CdInVCl₆ (space group C2) was studied in hybrid DFT (HSE06), where its computed Eg (direct) equals 1.67 eV.
Within hybrid DFT (HSE06), In₃Al₅O₁₂ (space group Ia-3d) is found to have a computed Eg (direct) of 4.29 eV and a computed energy gap including spin-orbit interaction of 4.23 eV.
Na₂Er₂B₂TeO₁₀ (space group P2₁/c) was studied in hybrid DFT (HSE06) (remark: 4f levels left out), where its computed Eg (direct) equals 5.10 eV, its computed energy gap including spin-orbit interaction equals 5.05 eV and its computed lowest direct bandgap including spin-orbit interaction equals 5.10 eV.
HgAt₃ (space group C2) was studied in r2SCAN+rVV10, where its computed Eg (direct) equals 1.30 eV, its computed energy gap including spin-orbit interaction equals 0.44 eV and its computed lowest direct bandgap including spin-orbit interaction equals 0.45 eV.
Within GW (G0W0 from r2SCAN), Ag2HgGeSe2S2 (space group C2) is found to have a computed Eg (direct) of 1.07 eV, a renormalisation factor Z at the valence-band maximum of 0.73, a Z(CBM) of 0.76, a computed energy gap including spin-orbit interaction of 1.05 eV and a computed lowest direct bandgap including spin-orbit interaction of 1.05 eV.
Within hybrid DFT (HSE06), C₁₆H₁₀N₄O₅ (space group C2/c) is found to have a computed Eg (direct) of 3.55 eV and a computed energy gap including spin-orbit interaction of 3.41 eV.
Within hybrid DFT (HSE06), Mn₃O(SeO₃)₃ (space group C2/m) is found to have a computed Eg (direct) of 2.40 eV.
In experiments on SiSe2 (phase not stated), the band gap is 2.4 eV. Within hybrid DFT (HSE06), SiSe₂ (silicon diselenide) (space group I4/mcm) is found to have a computed Eg (direct) of 2.51 eV and a computed energy gap including spin-orbit interaction of 2.51 eV.
BaPdO₃ (space group P6₃cm) was studied in hybrid DFT (HSE06), where its computed Eg (direct) equals 3.50 eV and its computed energy gap including spin-orbit interaction equals 3.29 eV.
Within DFT (r2SCAN), BaCuF₅ (space group C2/m) is found to have a computed Eg (direct) of 1.15 eV.
SrCa₂Te₃ (space group P-3m1) was studied in hybrid DFT (HSE06), where its computed Eg (direct) equals 3.35 eV, its computed energy gap including spin-orbit interaction equals 2.01 eV and its computed lowest direct bandgap including spin-orbit interaction equals 3.13 eV.
Within hybrid DFT (HSE06), NZP-type RbHf₂(PO₄)₃ is found to have a computed Eg (direct) of 7.09 eV, a computed energy gap including spin-orbit interaction of 7.04 eV and a computed lowest direct bandgap including spin-orbit interaction of 7.06 eV.
BaPdZrSe3 (space group P21/m) was studied in hybrid DFT (HSE06), where its computed Eg (direct) equals 0.35 eV, its computed energy gap including spin-orbit interaction equals 0.20 eV and its computed lowest direct bandgap including spin-orbit interaction equals 0.35 eV.
Within hybrid DFT (HSE06), Na₃TmY₂S₆ (space group C2/m) (remark: 4f levels left out) is found to have a computed Eg (direct) of 3.65 eV.
C₇H₇NO (space group P2₁/c) was studied in hybrid DFT (HSE06), where its computed Eg (direct) equals 3.89 eV and its computed energy gap including spin-orbit interaction equals 3.86 eV.
Eu2SI2 (space group R-3m) was studied in hybrid DFT (HSE06), where its computed Eg (direct) equals 1.78 eV.